[r2SCAN meta-GGA] amorphous Ga-Zn mixed oxide with a molar Ga-to-Zn ratio of 2:1, 11 O atoms (those within 4 Å of the defect) at an O vacancy (charge 0; the missing O was bonded to 2 Ga and 1 Zn; nearest metals Zn at 1.5 Å, Ga at 1.6 Å, Ga at 1.8 Å, Ga at 3.1 Å and Ga at 3.3 Å) (remark: not checked against measurements; a learned potential made the glass): mean initial-state O 1s binding-energy shift (relative to the same atoms without the defect) = -0.14 eV
[r2SCAN meta-GGA] amorphous Ga-Zn mixed oxide with a molar Ga-to-Zn ratio of 1:2, 12 O atoms (those within 4 Å of the defect) at an O vacancy holding one H (charge +1; as H on metal; the missing O was bonded to 1 Ga and 2 Zn; nearest metals Ga at 1.7 Å, Zn at 2.0 Å, Zn at 2.1 Å, Ga at 3.0 Å and Zn at 3.4 Å) (remark: not checked against measurements; a learned potential made the glass; without the cell's charged background, about 0.2 eV higher per unit of positive charge): mean initial-state O 1s binding-energy shift (relative to the same atoms without the defect) = 0.25 eV
[r2SCAN meta-GGA] amorphous Ga-Zn mixed oxide with a molar Ga-to-Zn ratio of 1:5, 11 O atoms (those within 4 Å of the defect) at an O vacancy (charge 0; the missing O was bonded to 1 Ga and 3 Zn; nearest metals Ga at 1.4 Å, Zn at 1.7 Å, Zn at 2.0 Å, Zn at 2.3 Å and Zn at 3.4 Å) (remark: not checked against measurements; a learned potential made the glass): mean initial-state O 1s binding-energy shift (relative to the same atoms without the defect) = 0.14 eV
[r2SCAN meta-GGA] a-InGaZnO₄ obtained at a quenching rate of 270 K ps⁻¹, 12 O atoms (those within 4 Å of the defect) at an O vacancy (charge +2; the missing O was bonded to 1 In and 2 Ga; nearest metals Ga at 2.0 Å, In at 2.1 Å, In at 2.8 Å, Ga at 3.0 Å and Ga at 3.1 Å) (remark: not checked against measurements; a learned potential made the glass; without the cell's charged background, about 0.2 eV higher per unit of positive charge): mean initial-state O 1s binding-energy shift (relative to the same atoms without the defect) = 0.22 eV
[r2SCAN meta-GGA] amorphous In-Ga mixed oxide with a molar In-to-Ga ratio of 1:2, 13 O atoms (those within 4 Å of the defect) at an O vacancy holding one H (charge +1; as H on metal; the missing O was bonded to 1 In and 2 Ga; nearest metals Ga at 1.9 Å, In at 2.3 Å, Ga at 2.5 Å, Ga at 2.8 Å and Ga at 3.5 Å) (remark: not checked against measurements; a learned potential made the glass; without the cell's charged background, about 0.2 eV higher per unit of positive charge): mean initial-state O 1s binding-energy shift (relative to the same atoms without the defect) = 0.18 eV
[r2SCAN meta-GGA] amorphous In-Zn oxide (In:Zn = 2:1), 13 O atoms (those within 4 Å of the defect) at interstitial H (charge -1; as H on metal; nearest metals In at 1.8 Å, Zn at 2.2 Å, Zn at 2.5 Å, In at 2.7 Å and In at 3.0 Å) (remark: not checked against measurements; a learned potential made the glass; usually not the lowest form at this charge; includes a lasting rearrangement of the glass; without the cell's charged background, about 0.2 eV higher per unit of positive charge): mean initial-state O 1s binding-energy shift (relative to the same atoms without the defect) = 0.01 eV
[r2SCAN meta-GGA] amorphous In-Ga mixed oxide with a molar In-to-Ga ratio of 3:1, 17 O atoms (those within 4 Å of the defect) at an O vacancy with one H 2.6 Å away (charge -1; as H on metal; the missing O was bonded to 3 In; the metals nearest to the vacant site are In at 1.6 Å, In at 2.2 Å, In at 2.5 Å, In at 2.8 Å and Ga at 3.0 Å) (remark: not checked against measurements; a learned potential made the glass; it may ionize in a larger cell; metals trap two of the electrons, and in HSE06 such forms are almost never as stable as charge +1; without the cell's charged background, about 0.2 eV higher per unit of positive charge): mean initial-state O 1s binding-energy shift (relative to the same atoms without the defect) = -0.01 eV
[r2SCAN meta-GGA] amorphous In-Ga-Zn-O (In:Ga:Zn = 5:1:6), 12 O atoms (those within 4 Å of the defect) at an O vacancy (charge 0; the missing O was bonded to 2 In and 2 Zn; nearest metals In at 1.6 Å, In at 1.9 Å, Zn at 2.3 Å, Zn at 2.7 Å and Zn at 2.9 Å) (remark: not checked against measurements; a learned potential made the glass): mean initial-state O 1s binding-energy shift (relative to the same atoms without the defect) = -0.01 eV
[r2SCAN meta-GGA] amorphous In-Ga mixed oxide with a molar In-to-Ga ratio of 2:1, 12 O atoms (those within 4 Å of the defect) at an O vacancy (charge 0; the missing O was bonded to 2 In and 2 Ga; nearest metals Ga at 1.6 Å, In at 2.1 Å, Ga at 2.2 Å, In at 2.4 Å and Ga at 3.4 Å) (remark: not checked against measurements; a learned potential made the glass; the structure isn't a minimum in HSE06): mean initial-state O 1s binding-energy shift (relative to the same atoms without the defect) = 0.07 eV
[r2SCAN meta-GGA] amorphous In-Ga-Zn-O (In:Ga:Zn = 4:1:1), 14 O atoms (those within 4 Å of the defect) at interstitial H (charge -1; as H on metal; nearest metals In at 1.8 Å, In at 2.1 Å, Zn at 3.0 Å, In at 3.1 Å and In at 3.4 Å) (remark: not checked against measurements; a learned potential made the glass; usually not the lowest form at this charge; without the cell's charged background, about 0.2 eV higher per unit of positive charge): mean initial-state O 1s binding-energy shift (relative to the same atoms without the defect) = -0.11 eV
[r2SCAN meta-GGA] amorphous In-Ga-Zn-O (In:Ga:Zn = 3:1:2), 21 O atoms (those within 4 Å of the defect) at an O vacancy with one H 4.4 Å away (charge -1; as H on metal; the missing O was bonded to 3 In; the metals nearest to the vacant site are In at 1.5 Å, In at 2.2 Å, Ga at 2.5 Å, In at 2.7 Å and In at 3.5 Å) (remark: not checked against measurements; a learned potential made the glass; it may ionize in a larger cell; metals trap two of the electrons, and in HSE06 such forms are almost never as stable as charge +1; includes a lasting rearrangement of the glass; without the cell's charged background, about 0.2 eV higher per unit of positive charge): mean initial-state O 1s binding-energy shift (relative to the same atoms without the defect) = 0.02 eV
[r2SCAN meta-GGA] amorphous Ga₂O₃ (a-Ga₂O₃), 12 O atoms (those within 4 Å of the defect) at an O vacancy (charge +2; the missing O was bonded to 3 Ga; nearest metals Ga at 2.1 Å, Ga at 2.2 Å, Ga at 3.0 Å, Ga at 3.1 Å and Ga at 3.3 Å) (remark: not checked against measurements; a learned potential made the glass; without the cell's charged background, about 0.2 eV higher per unit of positive charge): mean initial-state O 1s binding-energy shift (relative to the same atoms without the defect) = 0.46 eV
[r2SCAN meta-GGA] amorphous Ga-Zn mixed oxide with a molar Ga-to-Zn ratio of 5:1, 15 O atoms (those within 4 Å of the defect) at an O vacancy holding one H (charge -1; as H on metal; the missing O was bonded to 3 Ga; nearest metals Ga at 1.8 Å, Ga at 1.8 Å, Ga at 1.9 Å, Zn at 3.6 Å and Ga at 3.6 Å) (remark: not checked against measurements; a learned potential made the glass; metals trap two of the electrons; without the cell's charged background, about 0.2 eV higher per unit of positive charge): mean initial-state O 1s binding-energy shift (relative to the same atoms without the defect) = -0.17 eV
[r2SCAN meta-GGA] amorphous In-Ga-Zn oxide (In:Ga:Zn = 2:1:3), 12 O atoms (those within 4 Å of the defect) at an O vacancy holding one H (charge -1; as H on metal; the missing O was bonded to 2 In and 2 Zn; nearest metals In at 2.2 Å, In at 2.3 Å, Zn at 2.4 Å, Ga at 2.9 Å and Zn at 3.0 Å) (remark: not checked against measurements; a learned potential made the glass; it may ionize in a larger cell; metals trap two of the electrons, and in HSE06 such forms are almost never as stable as charge +1; without the cell's charged background, about 0.2 eV higher per unit of positive charge): mean initial-state O 1s binding-energy shift (relative to the same atoms without the defect) = -0.02 eV
[r2SCAN meta-GGA] amorphous In-Ga-Zn-O (In:Ga:Zn = 1:2:1), 10 O atoms (those within 4 Å of the defect) at an O vacancy holding one H (charge -1; as H on metal; the missing O was bonded to 1 In and 2 Ga; nearest metals Ga at 1.9 Å, In at 2.0 Å, Ga at 2.5 Å, Zn at 2.7 Å and In at 3.1 Å) (remark: not checked against measurements; a learned potential made the glass; metals trap two of the electrons, and in HSE06 such forms are almost never as stable as charge +1; includes a lasting rearrangement of the glass; without the cell's charged background, about 0.2 eV higher per unit of positive charge): mean initial-state O 1s binding-energy shift (relative to the same atoms without the defect) = -0.01 eV
[r2SCAN meta-GGA] amorphous In-Ga-Zn-O (In:Ga:Zn = 2:3:1), 11 O atoms (those within 4 Å of the defect) at interstitial H (charge -1; as H on metal; nearest metals Ga at 1.7 Å, Zn at 1.8 Å, Ga at 2.7 Å, Ga at 3.1 Å and In at 3.2 Å) (remark: not checked against measurements; a learned potential made the glass; usually not the lowest form at this charge; without the cell's charged background, about 0.2 eV higher per unit of positive charge): mean initial-state O 1s binding-energy shift (relative to the same atoms without the defect) = -0.09 eV